Simulation summary

(101) surface of α-cristobalite SiO₂ with 4.9 Q³ silanols/nm², band of the bend of OH bonded to Ta (mixed with the torsion of OH bonded to Ta; Ta-O stretch of OH bonded to Ta; the highest in wavenumber of 3 such; one mode per cell) at the reacting site before the step Ta-O-H* + HfCl4 → Ta-O-HfCl3* + HCl (earlier: TaCl5 binds at O-H and loses Cl as HCl, then H2O replaces the grafted group's Cl with OH, releasing HCl (four times)), in-plane cell area of 1.6 nm² / r2SCAN+rVV10 / share of the named motion in the band 38 %
a free-standing (011) film of 8 cation layers cut from non-polar orthorhombic (Pbcn) HfO2, indexed on a 4.9 × 5.7 × 5.2 Å cell, with 2 H2O taken up on each face per 38 Å² cell / r2SCAN+rVV10 (remark: not checked against measurements; sensitive to the arrangement of H) / mean cation Bader charge in cation layer 1 (counted from the face with the higher vacuum level) 2.64 e / mean cation Bader charge in cation layer 2 (counted from the face with the higher vacuum level) 2.67 e / mean cation Bader charge in cation layer 3 (counted from the face with the higher vacuum level) 2.67 e / mean cation Bader charge in cation layer 4 (counted from the face with the higher vacuum level) 2.67 e / mean cation Bader charge in cation layer 5 (counted from the face with the higher vacuum level) 2.67 e / mean cation Bader charge in cation layer 6 (counted from the face with the higher vacuum level) 2.67 e
wurtzite ZnS doped with 8.33% Cd on the cation sites, 0 GPa, Zn₄₄Cd₄S₄₈ quasirandom supercell, single configuration, one polar domain / DFT (r2SCAN) (remark: not checked against measurements) / elastic constant C11 122 GPa / elastic constant C12 58 GPa / elastic constant C13 45 GPa / elastic constant C33 144 GPa / elastic constant C44 28 GPa
In_Al near the a-Al₂O₃/a-InGa₃Zn₂O₈ interface, z = 2.3 Å into a-Al₂O₃ (z = 0 at interface 2), bonding neighbors: 4 O / hybrid DFT (HSE06) (remark: one site in one model; shallow levels aren't counted) / stable charge with the Fermi level at the VBM of amorphous InGa3Zn2O8 2 e / stable charge with the Fermi level at the CBM of amorphous InGa3Zn2O8 0.00 e
ordered Hf₀.₅Zr₀.₅O₂ (Pc), Mn_Hf defect, polar orthorhombic phase, Hf and Zr in alternate (001) planes, charge -2, spin 5/2, about C1 symmetry, nucleus: Zr with 7 O at 2.06 to 2.26 Å, 3.43 Å from the atom with the most spin / hybrid DFT (HSE06) (remark: hardly checked against measurements for such a metal; the isotropic part is numerically unsure by about 3 MHz; the isotropic part lacks core polarization) / isotropic ⁹¹Zr hyperfine coupling a -0.28 MHz
amorphous InGaZnO₄ quenched at 3 K/ps, metal with a share of the trapped electrons at interstitial H (charge -1; with two electrons trapped on metals) / HSE06 ΔSCF on r2SCAN geometries (remark: not checked against measurements; a learned potential made the glass; most sites may ionize in a larger cell; some sites aren't minima in HSE06; most sites include a lasting rearrangement of the glass; most sites are probably less stable than at charge +1) / scatter (1σ) of the core-level In 3d binding-energy shift (over 33 sites where that is In) 0.36 eV
unmodified GaN (101̄0) surface, ordered monolayer of the sulfonic acid C18H38O3S (R-SO3H → RSO3* + H*, R = octadecyl, H* on a surface anion), 4.06 molecules/nm², 2 per cell / rev-vdW-DF2 / number of gauche bonds in the tails 0 per cell / mean number of bonds to the surface 1.5 per molecule / mean bond length from the molecule's O to the surface's Ga 1.97 Å
La-doped antipolar o-ZrO₂ (Pbca), La on 6.25% of cation sites, 1.56% compensating and 3.12% uncompensated V_O as fractions of O sites, 0 GPa, Zr₃₀La₂O₆₁ quasirandom supercell, single configuration / r2SCAN+rVV10 (remark: not checked against measurements) / shortest edge of the pseudocubic cell 5.048 Å / middle edge of the pseudocubic cell 5.113 Å / longest edge of the pseudocubic cell 5.286 Å
AlN(0001), with three F for every four top Al atoms, etch step *AlF2 + *N + HF(g) + H2O(g) → *AlF2-F + *N-H + H2O(g) (HF splitting its H-F bond over AlF2 and N, with H2O as the proton's relay), simulation cell of 1.00 nm² / rev-vdW-DF2//r2SCAN+rVV10 (remark: not checked against measurements; a barrierless path may exist; a higher saddle may lie on the way; a lower path may exist; other bonds change too; the polar slab has an unscreened field; the product isn't quite the equation's; the saddle covers only a later part of the step; the saddle covers only part of the step) / reverse barrier (from the adsorbed products) 1.03 eV
α-Al2O3 (R-3c), Ni on Al's site, net spin 0 μB at charge +1 and 1 μB at charge 0 / DFT (r2SCAN) (remark: such values missed their lab check) / emission width at 0 K (electron capture at charge +1) 0.73 eV
nickel monoaluminide (Pm3̄m), constant hydrostatic P = −2 GPa, tension ∥ [100], other σ_ij relaxed, σ and ε referenced to the state under P alone / DFT (PBEsol) / true tensile stress (at 30% tensile strain) 19.1 GPa / true tensile stress (at 32.5% tensile strain) 22.2 GPa / true tensile stress (at 35% tensile strain) 25.2 GPa / true tensile stress (at 37.5% tensile strain) 28.1 GPa
the reaction CH3CH2I* → CH3CHI* + H* on Ru(0001) precovered with 4.9 I per nm², 1.02 nm² cell / rev-vdW-DF2 (remark: this method missed its lab check on clean surfaces' barriers; any barrier to entering the layer is left out) / energy of the transition state relative to the gas-phase reactant 0.29 eV
clausthalite (lead selenide), Sb_Pb defect, under the most favourable growth conditions for the dopant, Δμ_Sb = 0 eV and Δμ_Pb = -0.85 eV relative to the elemental phases / r2SCAN+rVV10 with HSE06 band edges + a hydrogenic model with r2SCAN's band mass (remark: not checked against measurements) / formation energy with Fermi level at valence band top (charge 0) 0.62 eV
amorphous indium zinc oxide with an atomic In:Zn ratio of 1:1, O atom (bonded to 2 In and 2 Zn; 1.94 Å from the defect) at interstitial H (charge +1; as a hydroxyl; nearest metals Zn at 2.5 Å, Zn at 2.5 Å, Zn at 2.5 Å, In at 2.7 Å and In at 2.8 Å) / LAK on r2SCAN geometries (remark: such values missed their lab check; a learned potential made the glass; includes a lasting rearrangement of the glass) / quadrupole coupling C_Q of ¹⁷O 1.31 MHz
magnesium- and tungsten-codoped Hf₀.₅Zr₀.₅O₂, space group Pbcn (No. 60), cation-site fractions 6.25% Mg and 6.25% W, 0 GPa, Hf₁₄Zr₁₄Mg₂W₂O₆₄ quasirandom supercell, single configuration / r2SCAN+rVV10 / volume per cation site 36.23 Å³
initially bare diamond(100), with symmetric dimers (2×1), then modified (added F: 7.9 per nm²), recoil ejection of F from the surface, single trajectory, topmost F bonded to 1 surface C atom and given 5.645 eV of kinetic energy along the outward normal, 1.01 nm² supercell, T = 0 K / r2SCAN molecular dynamics / force pulling the F back (at 7.58 fs) 4.45 eV/Å / force pulling the F back (at 17.68 fs) 3.11 eV/Å / force pulling the F back (at 32.22 fs) 1.00 eV/Å / force pulling the F back (at 50.41 fs) 0.42 eV/Å
bare MgO(100), ordered monolayer of the sulfonic acid C12H26O3S (R-SO3H → RSO3* + H*, R = dodecyl, H* on a surface anion), 3.25 molecules per nm², 2 per cell / r2SCAN+rVV10 on rev-vdW-DF2 geometries (remark: this kind of calculation missed its lab check; such changes were mostly too negative) / change in work function on coating (the step in the vacuum level, with no band bending) 1.43 eV
indium antimonide, Liᵢ defect, at the chemical-potential limit giving the lowest formation energy, Δμ(Li) = -0.84 eV (elemental reference) / r2SCAN+rVV10 with HSE06 band edges + a hydrogenic model with r2SCAN's band mass (remark: an unsure finite-size correction; a lower state may be missing; not checked against measurements) / formation energy with Fermi level at valence band top (charge 0) 0.05 eV
(112̄2) twin boundary in WC-type TaN with interstitial Cu, areal solute density 1/0.84 nm⁻² / DFT (r2SCAN) (remark: not checked against measurements) / segregation energy from an interstitial site in bulk TaN (negative if bound) (most stable site) -7.62 eV
amorphous gallium zinc oxide with an atomic Ga:Zn ratio of 1:2, O atom (bonded to 1 Ga and 3 Zn; 3.77 Å from the defect) at an O vacancy holding one H (charge -1; as H on metal; the missing O was bonded to 1 Ga and 3 Zn; nearest metals Ga at 1.7 Å, Zn at 1.9 Å, Zn at 2.1 Å, Zn at 2.3 Å and Ga at 3.5 Å) / HSE06 on r2SCAN geometries (remark: such values missed their lab check; a learned potential made the glass; metals trap two of the electrons, and in HSE06 such forms are almost never as stable as charge +1) / quadrupole coupling C_Q of ¹⁷O 2.59 MHz
bond-cleaving attack of HF, accompanied by H₃PO₄, on the Si–N bond of the Si3N4 cluster model Si(NH₂)₃-NH₂ in water, microsolvated by 3 additional H2O, c(preassociated etchant) = 1 mol/L, associative path / PBE0-D3(BJ)/SMD//B3LYP-D4 (remark: this method missed its lab check; another of the molecules may react from a side branch more easily; ωB97M-V's Si-N barriers are far below those from measured etch rates) / Gibbs energy barrier at 25 °C (largest rise from the reactants or any minimum reached first, even off the path) 43.7 kJ/mol / log10 of the Eyring rate per bond in s⁻¹ (25 °C, 1 mol/L of preassociated etchant) 5.1
TiN(111) with a complete NH monolayer at the would-be N positions, N atom (bonded to N and 3 Ti of the surface) of adsorbed atomic N, 1.08 nm⁻² coverage / PBEsol ΔSCF on r2SCAN+rVV10 geometries (remark: its lab check passed, but had no case like this; an idealized termination; a bond of the surface opens) / core-level N 1s binding energy (from the Fermi level, calibrated to one measured line) 397.66 eV / core-level N 1s binding-energy shift (relative to the substrate's own line) 0.22 eV
Ta(110) (clean surface), ordered monolayer of the sulfonic acid C18H38O3S (R-SO3H → RSO3* + ½ H2, R = octadecyl), 5.21 molecules/nm², 2 per cell / r2SCAN+rVV10 on rev-vdW-DF2 geometries (remark: not checked against measurements) / reaction energy per molecule (from the uncoated surface and the gas, negative if favourable) -4.15 eV / work function of the uncoated surface 5.00 eV
reactant complex of the gas-phase reaction Al(CH3CH(CH3)O)(CH3)2 + Si(NH2)(OSiH3)3 → Al(CH3CH(CH3)O)(CH3)(NH2) + Si(CH3)(OSiH3)3, singlet; second reactant: a molecular model of an amino group on oxide; surface modeled: silicon oxynitride / PW6B95-D3(BJ)//ωB97X-D3(BJ) (remark: not checked against measurements) / enthalpy at 298 K relative to the separated reactants -118.8 kJ/mol